DFT results

Formula	Symmetry	System	Theory	Remark	Result
Zr₂SeTe₃	P3m1, no. 156	-	GGA-PBE	doubtful: it includes the strain energy of another functional's geometry	formation enthalpy -0.89 eV atom⁻¹
InAg7O4	C2/m	+2.25% biaxial strain in the (001) plane	GGA-PBEsol	-	cell length a 7.436 Å; lattice parameter b 6.395 Å; c lattice constant 9.200 Å; crystal density 7.290 g cm⁻³; ⟨dNN⟩ 2.081 Å; shortest O nearest-neighbour distance 2.057 Å
MgZn3O4	Cm	+2.4% biaxial strain in the (100) plane, other dimensions held	MACE-MPA-0 (machine-learned potential)	-	strain energy Es 12.17 meV/atom; avg. in-plane stress (+ = tension) 6.167 GPa
AsSb₃	Cm, no. 8	biaxially strained by +0.5% in the (100) plane	r²SCAN	doubtful	N(E) within ~0.2 eV of EF 0.040 states/eV per atom